DFT results

rubidium arsenide (space group P63/mmc); HSE06; calculated minimum direct band gap 0.56 eV
AuHgPb (space group F-43m); r2SCAN; volume 26.1 Å³/atom